Simulation summary

DD-PBE0 on HSE06 geometries gives the W_Hf-Mg_Hf complex in baddeleyite-type hafnium oxide (charge -1, spin 1/2, about C1 symmetry, nucleus: Hf with 7 O at 2.04 to 2.23 Å, 3.42 Å from the atom with the most spin) (remark: hardly checked against measurements for such a metal; the isotropic part lacks core polarization) a ¹⁷⁷Hf Fermi contact hyperfine interaction of 22.8 MHz and an axial part (A∥ − A_iso)/2 of the ¹⁷⁷Hf hyperfine tensor of 0.84 MHz.